Calculated properties

Formula  Space group  Functional  E_form [eV per atom]
indium titanium telluride (InTiTe2)  R3m  r²SCAN+rVV10  -0.58
IrIn5  I4/mcm  r2SCAN  -0.18
lithium yttrium scandium selenide (Li2YScSe4)  P2/m  r2SCAN  -1.89
C12H15N3S2  Cc  r²SCAN+rVV10  -0.03